DFT results

We ran r2SCAN meta-GGA on a Ga atom (bonded to 6 O; 3.36 Å from the defect) at an O vacancy holding two H (charge +2; as one H on metal and a hydroxyl; the missing O was bonded to 1 In and 3 Ga; nearest metals Ga at 1.9 Å, Ga at 2.2 Å, Ga at 2.3 Å, In at 2.5 Å and Ga at 3.6 Å) in amorphous ternary oxide containing indium and gallium in a mole ratio of 1 to 5 (remark: such values missed their lab check; a learned potential made the glass) and found that its NQCC C_Q for Ga-71 is 14.5 MHz and its electric-field-gradient (EFG) asymmetry η is 0.67.
When a Ga atom (bonded to 5 O at 1.88 to 2.04 Å) in InGaZnO₄ in the amorphous phase (defect-free, quenched sample 7) is calculated with r2SCAN with semicore states (remark: such values missed their lab check; a learned potential made the glass), the NQCC C_Q for Ga-71 is -16.8 MHz.
We ran HSE06 on r2SCAN geometries on a Ga atom (bonded to 5 O; 3.68 Å from the defect) at an O vacancy (charge 0; the missing O was bonded to 4 Ga; nearest metals Ga at 1.4 Å, Ga at 2.0 Å, Ga at 2.1 Å, Ga at 2.2 Å and Ga at 3.4 Å) in Ga₂O₃ in the amorphous phase (remark: such values missed their lab check; a learned potential made the glass) and found that its NQCC C_Q for Ga-71 is -13.4 MHz.
When a Ga atom (bonded to 4 O; 3.99 Å from the defect) at an O vacancy holding one H (charge +1; as H on metal; the missing O was bonded to 2 In and 1 Ga; nearest metals In at 2.1 Å, In at 2.1 Å, Ga at 2.8 Å, Zn at 3.7 Å and Ga at 3.9 Å) in amorphous In-Ga-Zn oxide (In:Ga:Zn = 2:1:1) is calculated with LAK on r2SCAN geometries (remark: such values missed their lab check; a learned potential made the glass; includes a lasting rearrangement of the glass), the NQCC C_Q for Ga-71 is 23.9 MHz.
We ran r2SCAN meta-GGA on a Ga atom (bonded to 6 O; to 5 O without the defect; 3.53 Å from the defect) at interstitial H (charge -1; as a hydroxyl; nearest metals Ga at 2.4 Å, Ga at 2.4 Å, Ga at 2.4 Å, Ga at 2.5 Å and Ga at 2.8 Å) in amorphous mixed oxide of indium, gallium and zinc in the atomic proportions 1:4:1 (remark: such values missed their lab check; a learned potential made the glass; it may ionize in a larger cell; metals trap two of the electrons, and in HSE06 such forms are almost never as stable as charge +1) and found that its NQCC C_Q for Ga-71 is -14.8 MHz and its electric-field-gradient (EFG) asymmetry η is 0.03.
When a Ga atom (bonded to 5 O; 3.94 Å from the defect) at an O vacancy holding one H (charge -1; as H on metal; the missing O was bonded to 2 Ga and 2 Zn; nearest metals Ga at 1.4 Å, Ga at 1.7 Å, Ga at 2.1 Å, Ga at 3.0 Å and Ga at 3.6 Å) in amorphous ternary oxide containing gallium and zinc in a mole ratio of 5 to 1 is calculated with HSE06 on r2SCAN geometries (remark: such values missed their lab check; a learned potential made the glass; metals trap two of the electrons, and in HSE06 such forms are almost never as stable as charge +1; the sign means little, as η is near 1), the NQCC C_Q for Ga-71 is 14.2 MHz.
We ran LAK on r2SCAN geometries on a Ga atom (bonded to 5 O at 1.87 to 2.24 Å) in amorphous mixed oxide of indium, gallium and zinc in the atomic proportions 2:2:1 (defect-free, quenched sample 2) (remark: such values missed their lab check; a learned potential made the glass) and found that its NQCC C_Q for Ga-71 is -23.0 MHz.
We ran r2SCAN meta-GGA on a Ga atom (bonded to 4 O; to 5 O without the defect; 2.49 Å from the defect) at an O vacancy (charge 0; the missing O was bonded to 1 In, 2 Ga and 1 Zn; nearest metals Ga at 1.6 Å, In at 1.7 Å, Ga at 2.5 Å, Zn at 2.6 Å and In at 3.8 Å) in amorphous mixed oxide of indium, gallium and zinc in the atomic proportions 1:2:1 (remark: such values missed their lab check; a learned potential made the glass) and found that its NQCC C_Q for Ga-71 is -23.1 MHz and its electric-field-gradient (EFG) asymmetry η is 0.33.
When a Ga atom (bonded to 4 O; 2.90 Å from the defect) at interstitial H (charge -1; as H on metal; nearest metals In at 1.8 Å, Zn at 2.0 Å, In at 2.8 Å, Ga at 2.9 Å and Zn at 3.2 Å) in amorphous In-Ga-Zn oxide (In:Ga:Zn = 1:3:2) is calculated with HSE06 on r2SCAN geometries (remark: such values missed their lab check; a learned potential made the glass; usually not the lowest form at this charge), the NQCC C_Q for Ga-71 is 12.8 MHz.
When a Ga atom (bonded to 4 O; 2.73 Å from the defect) at interstitial H (charge +1; as a hydroxyl; nearest metals Ga at 2.3 Å, Zn at 2.6 Å, Ga at 2.7 Å, Zn at 2.9 Å and Zn at 3.1 Å) in amorphous ternary oxide containing gallium and zinc in a mole ratio of 1 to 5 is calculated with r2SCAN meta-GGA (remark: such values missed their lab check; a learned potential made the glass), the NQCC C_Q for Ga-71 is 12.8 MHz and the electric-field-gradient (EFG) asymmetry η is 0.85.
We ran LAK on r2SCAN geometries on a Ga atom (bonded to 5 O at 1.88 to 1.98 Å) in amorphous In-Ga oxide (In:Ga = 1:1) (defect-free, quenched sample 1) (remark: such values missed their lab check; a learned potential made the glass) and found that its NQCC C_Q for Ga-71 is 7.6 MHz.
When a Ga atom (bonded to 4 O; 3.78 Å from the defect) (the higher in coupling of 2 such) at an O vacancy (charge 0; the missing O was bonded to 2 In and 1 Ga; nearest metals Ga at 1.4 Å, In at 1.8 Å, In at 2.3 Å, Zn at 2.7 Å and Zn at 3.4 Å) in amorphous mixed oxide of indium, gallium and zinc in the atomic proportions 4:2:3 is calculated with LAK on r2SCAN geometries (remark: such values missed their lab check; a learned potential made the glass), the NQCC C_Q for Ga-71 is 17.8 MHz.
We ran r2SCAN meta-GGA on a Ga atom (bonded to 6 O; to 5 O without the defect; 3.82 Å from the defect) at an O vacancy holding one H (charge -1; as H on metal; the missing O was bonded to 2 Ga and 1 Zn; nearest metals Ga at 1.4 Å, Zn at 1.5 Å, Ga at 2.1 Å, Zn at 3.1 Å and Ga at 3.3 Å) in amorphous Ga-Zn oxide (Ga:Zn = 2:1) (remark: such values missed their lab check; a learned potential made the glass; metals trap two of the electrons, and in HSE06 such forms are almost never as stable as charge +1) and found that its NQCC C_Q for Ga-71 is 12.8 MHz and its electric-field-gradient (EFG) asymmetry η is 0.53.
When a Ga atom (bonded to 4 O; 3.12 Å from the defect) at interstitial H (charge +1; as a hydroxyl; nearest metals Ga at 2.4 Å, Zn at 2.6 Å, In at 2.6 Å, Ga at 3.1 Å and Ga at 3.5 Å) in amorphous mixed oxide of indium, gallium and zinc in the atomic proportions 1:1:4 is calculated with HSE06 on r2SCAN geometries (remark: such values missed their lab check; a learned potential made the glass), the NQCC C_Q for Ga-71 is 14.4 MHz.